Calculated properties

non-crystalline In-Zn oxide of metal composition In:Zn = 1:2, In atom (bonded to 4 O; 3.62 Å from the defect) at an O vacancy (charge 0; the missing O was bonded to 1 In and 3 Zn; nearest metals Zn at 1.6 Å, In at 1.6 Å, Zn at 2.2 Å, Zn at 2.8 Å and In at 3.3 Å) / r²SCAN (remark: not checked against measurements; a learned potential made the glass; it may ionize in a larger cell; with the core hole its sign may differ) / initial-state indium 1s core-electron binding energy minus its mean value in the film without defects 0.23 eV / In 1s binding energy shift in the initial-state approximation, relative to the same atom without the defect 0.08 eV
non-crystalline In-Ga oxide of metal composition In:Ga = 3:1, In atom (bonded to 5 O; 2.79 Å from the defect) at an O vacancy (charge 0; the missing O was bonded to 3 In; nearest metals In at 1.6 Å, In at 2.2 Å, In at 2.6 Å, In at 2.8 Å and Ga at 3.0 Å) / r²SCAN (remark: not checked against measurements; a learned potential made the glass; with the core hole its sign may differ) / initial-state indium 1s core-electron binding energy minus its mean value in the film without defects 0.10 eV / In 1s binding energy shift in the initial-state approximation, relative to the same atom without the defect 0.17 eV
In-Ga-Zn oxide (amorphous, 4:1:1 metal atomic ratio), In atom (neighbours O at 2.11, 2.15, 2.25, 2.30 and 2.55 Å; H at 1.80 Å; nearest metal In at 3.15 Å; 1.8 Å from the defect) at an O vacancy holding one H (charge -1; as H on metal; the missing O was bonded to 4 In; nearest metals In at 1.9 Å, In at 1.9 Å, In at 2.2 Å, In at 2.7 Å and In at 3.9 Å) / r²SCAN (remark: not checked against measurements; a learned potential made the glass; it may ionize in a larger cell; metals trap two of the electrons, and in HSE06 such forms are almost never as stable as charge +1; without the cell's charged background, about 0.2 eV higher per unit of positive charge; with the core hole its sign may differ) / initial-state indium 1s core-electron binding energy minus its mean value in the film without defects 0.26 eV / In 1s binding energy shift in the initial-state approximation, relative to the same atom without the defect 0.18 eV
amorphous In-Zn oxide (In:Zn = 5:1), In atom (bonded to 6 O; 3.81 Å from the defect) at an O vacancy holding one H (charge +1; as H on metal; the missing O was bonded to 2 In and 2 Zn; nearest metals Zn at 1.9 Å, In at 2.2 Å, In at 2.3 Å, Zn at 2.7 Å and In at 3.8 Å) / r²SCAN (remark: not checked against measurements; a learned potential made the glass; without the cell's charged background, about 0.2 eV higher per unit of positive charge; with the core hole its sign may differ) / initial-state indium 1s core-electron binding energy minus its mean value in the film without defects 0.04 eV / In 1s binding energy shift in the initial-state approximation, relative to the same atom without the defect 0.04 eV
non-crystalline In-Zn oxide of metal composition In:Zn = 1:1, In atom (bonded to 4 O; to 6 O without the defect; 1.88 Å from the defect) at an O vacancy with one H 2.2 Å away (charge -1; as H on metal; the missing O was bonded to 2 In and 1 Zn; the metals nearest to the vacant site are Zn at 1.7 Å, In at 1.7 Å, In at 1.9 Å, Zn at 3.1 Å and Zn at 3.5 Å) / r²SCAN (remark: not checked against measurements; a learned potential made the glass; it may ionize in a larger cell; metals trap two of the electrons, and in HSE06 such forms are almost never as stable as charge +1; without the cell's charged background, about 0.2 eV higher per unit of positive charge; with the core hole its sign may differ) / initial-state indium 1s core-electron binding energy minus its mean value in the film without defects 0.33 eV / In 1s binding energy shift in the initial-state approximation, relative to the same atom without the defect 0.53 eV
amorphous In-Ga-Zn oxide (In:Ga:Zn = 3:1:1), In atom (bonded to 5 O; 3.69 Å from the defect) at an O vacancy holding one H (charge -1; as H on metal; the missing O was bonded to 2 In and 2 Zn; nearest metals Zn at 1.9 Å, In at 2.2 Å, In at 2.3 Å, Zn at 2.3 Å and Zn at 3.0 Å) / r²SCAN (remark: not checked against measurements; a learned potential made the glass; it may ionize in a larger cell; metals trap two of the electrons, and in HSE06 such forms are almost never as stable as charge +1; without the cell's charged background, about 0.2 eV higher per unit of positive charge; with the core hole its sign may differ) / initial-state indium 1s core-electron binding energy minus its mean value in the film without defects -0.17 eV / In 1s binding energy shift in the initial-state approximation, relative to the same atom without the defect -0.14 eV
amorphous In-Ga-Zn oxide (In:Ga:Zn = 1:1:2), In atom (bonded to 6 O; 3.23 Å from the defect) at an O vacancy with one H 2.1 Å away (charge -1; as H on metal; the missing O was bonded to 1 Ga and 3 Zn; the metals nearest to the vacant site are Ga at 1.5 Å, Zn at 1.7 Å, Zn at 1.8 Å, Zn at 2.0 Å and Zn at 3.3 Å) / r²SCAN (remark: not checked against measurements; a learned potential made the glass; it may ionize in a larger cell; metals trap two of the electrons, and in HSE06 such forms are almost never as stable as charge +1; without the cell's charged background, about 0.2 eV higher per unit of positive charge; with the core hole its sign may differ) / initial-state indium 1s core-electron binding energy minus its mean value in the film without defects -0.08 eV / In 1s binding energy shift in the initial-state approximation, relative to the same atom without the defect 0.05 eV
non-crystalline In-Zn oxide of metal composition In:Zn = 2:1, In atom (bonded to 5 O; 3.98 Å from the defect) at interstitial H (charge +1; as a hydroxyl; nearest metals In at 2.6 Å, In at 2.6 Å, In at 2.7 Å, Zn at 2.8 Å and Zn at 2.9 Å) / r²SCAN (remark: not checked against measurements; a learned potential made the glass; without the cell's charged background, about 0.2 eV higher per unit of positive charge; with the core hole its sign may differ) / initial-state indium 1s core-electron binding energy minus its mean value in the film without defects 0.08 eV / In 1s binding energy shift in the initial-state approximation, relative to the same atom without the defect 0.12 eV
In-Ga-Zn oxide (amorphous, 3:2:1 metal atomic ratio), In atom (bonded to 6 O; 3.37 Å from the defect) at an O vacancy (charge +2; the missing O was bonded to 1 In, 1 Ga and 2 Zn; nearest metals Ga at 2.3 Å, Zn at 2.3 Å, Zn at 2.5 Å, In at 2.6 Å and Zn at 3.1 Å) / r²SCAN (remark: not checked against measurements; a learned potential made the glass; without the cell's charged background, about 0.2 eV higher per unit of positive charge; with the core hole its sign may differ) / initial-state indium 1s core-electron binding energy minus its mean value in the film without defects -0.05 eV / In 1s binding energy shift in the initial-state approximation, relative to the same atom without the defect -0.01 eV
non-crystalline In-Ga oxide of metal composition In:Ga = 1:1, In atom (bonded to 5 O; to 6 O without the defect; 2.45 Å from the defect) at an O vacancy (charge +2; the missing O was bonded to 2 In and 2 Ga; nearest metals Ga at 2.0 Å, Ga at 2.1 Å, In at 2.4 Å, In at 2.5 Å and Ga at 3.2 Å) / r²SCAN (remark: not checked against measurements; a learned potential made the glass; without the cell's charged background, about 0.2 eV higher per unit of positive charge; with the core hole its sign may differ) / initial-state indium 1s core-electron binding energy minus its mean value in the film without defects -0.08 eV / In 1s binding energy shift in the initial-state approximation, relative to the same atom without the defect -0.03 eV
In₂O₃ in the amorphous phase, In atom (with a share of the trapped electrons; neighbours O at 2.16, 2.19, 2.24, 2.28 and 2.30 Å; nearest metal In at 3.06 Å; 2.09 Å from the defect) at an O vacancy with one H 2.8 Å away (charge -1; as H on metal; the missing O was bonded to 4 In; the metals nearest to the vacant site are In at 1.8 Å, In at 2.1 Å, In at 2.1 Å, In at 2.6 Å and In at 3.7 Å) / r²SCAN (remark: not checked against measurements; a learned potential made the glass; it may ionize in a larger cell; metals trap two of the electrons, and in HSE06 such forms are almost never as stable as charge +1; without the cell's charged background, about 0.2 eV higher per unit of positive charge; with the core hole its sign may differ) / initial-state indium 1s core-electron binding energy minus its mean value in the film without defects 0.59 eV / In 1s binding energy shift in the initial-state approximation, relative to the same atom without the defect 0.33 eV
non-crystalline In-Ga oxide of metal composition In:Ga = 2:1, In atom (bonded to 4 O; 3.99 Å from the defect) at an O vacancy (charge +2; the missing O was bonded to 3 In and 1 Ga; nearest metals In at 2.3 Å, Ga at 2.4 Å, In at 2.5 Å, In at 3.2 Å and Ga at 3.5 Å) / r²SCAN (remark: not checked against measurements; a learned potential made the glass; without the cell's charged background, about 0.2 eV higher per unit of positive charge; with the core hole its sign may differ) / initial-state indium 1s core-electron binding energy minus its mean value in the film without defects 0.04 eV / In 1s binding energy shift in the initial-state approximation, relative to the same atom without the defect 0.09 eV
In-Ga-Zn oxide (amorphous, 10:1:1 metal atomic ratio), In atom (bonded to 5 O; 2.49 Å from the defect) at an O vacancy holding two H (charge 0; as two H on metals; the missing O was bonded to 3 In and 1 Ga; nearest metals Ga at 1.8 Å, In at 2.3 Å, In at 2.4 Å, In at 2.5 Å and In at 3.6 Å) / r²SCAN (remark: not checked against measurements; a learned potential made the glass; includes a lasting rearrangement of the glass; with the core hole its sign may differ) / initial-state indium 1s core-electron binding energy minus its mean value in the film without defects 0.24 eV / In 1s binding energy shift in the initial-state approximation, relative to the same atom without the defect 0.01 eV
In-Ga-Zn oxide (amorphous, 2:3:1 metal atomic ratio), In atom (neighbours O at 2.06, 2.07, 2.09 and 2.09 Å; H at 1.86 Å; nearest metal Ga at 3.21 Å; 1.86 Å from the defect) at interstitial H (charge -1; as H on metal; nearest metals In at 1.9 Å, In at 2.0 Å, Ga at 2.7 Å, In at 3.1 Å and Zn at 3.2 Å) / r²SCAN (remark: not checked against measurements; a learned potential made the glass; usually not the lowest form at this charge; includes a lasting rearrangement of the glass; without the cell's charged background, about 0.2 eV higher per unit of positive charge; with the core hole its sign may differ) / initial-state indium 1s core-electron binding energy minus its mean value in the film without defects -0.33 eV / In 1s binding energy shift in the initial-state approximation, relative to the same atom without the defect -0.25 eV
In-Ga-Zn oxide (amorphous, 3:1:2 metal atomic ratio), In atom (bonded to 6 O; 3.73 Å from the defect) at an O vacancy holding one H (charge -1; as H on metal; the missing O was bonded to 3 In and 1 Ga; nearest metals In at 2.0 Å, Ga at 2.1 Å, In at 2.2 Å, In at 2.2 Å and Zn at 3.3 Å) / r²SCAN (remark: not checked against measurements; a learned potential made the glass; it may ionize in a larger cell; metals trap two of the electrons, and in HSE06 such forms are almost never as stable as charge +1; without the cell's charged background, about 0.2 eV higher per unit of positive charge; with the core hole its sign may differ) / initial-state indium 1s core-electron binding energy minus its mean value in the film without defects -0.11 eV / In 1s binding energy shift in the initial-state approximation, relative to the same atom without the defect -0.06 eV
amorphous In-Ga oxide (In:Ga = 1:5), In atom (bonded to 6 O; 3.51 Å from the defect) at an O vacancy holding two H (charge 0; as two H on metals; the missing O was bonded to 3 Ga; nearest metals Ga at 2.0 Å, Ga at 2.1 Å, Ga at 2.5 Å, Ga at 3.4 Å and In at 3.5 Å) / r²SCAN (remark: not checked against measurements; a learned potential made the glass; with the core hole its sign may differ) / initial-state indium 1s core-electron binding energy minus its mean value in the film without defects 0.17 eV / In 1s binding energy shift in the initial-state approximation, relative to the same atom without the defect -0.08 eV